DFT results

At the MACE-MPA-0 (machine-learned potential) level, Y₂PbSi (Amm2, orthorhombic) shows a lowest optical phonon at the zone centre (negative if imaginary) of 72.84 cm⁻¹. At the r2SCAN level, MnSn2 (I4/mcm) (+1.2% biaxial strain in the (110) plane) shows a net magnetic moment of 1.16 μB/atom. At the WC level, Au₂Al₂C₃ (R3m, rhombohedral) (remark: doubtful: it includes the strain energy of another functional's geometry) shows a formation energy of 0.82 eV/atom. According to PBEsol+D3(BJ), C₂₈F₁₄S₂ (P1̄, triclinic) (remark: doubtful) has a mean electron effective mass of 6.85 m_e. According to GW (G₀W₀@r2SCAN), Rb₂PdH₆ (Fm3̄m, cubic) (+0.5% biaxial strain in the (001) plane) has a theoretical smallest direct gap of 6.185 eV. According to PBEsol, LaYbH₂O₄ (Pm, monoclinic) (-0.8% biaxial strain in the (100) plane) has a volume of 11.4 Å³/atom. According to PBEsol, SnSe (Pm3̄m, cubic) has a density of states within about 0.2 eV of the Fermi level of 0.508 states/eV per atom and a mean Fermi velocity of 7.620 10⁵ m/s. At the LDA level, Sn₂Pt₃S₅Se₅ (P3m1, trigonal) shows a theoretical smallest direct gap of 0.878 eV.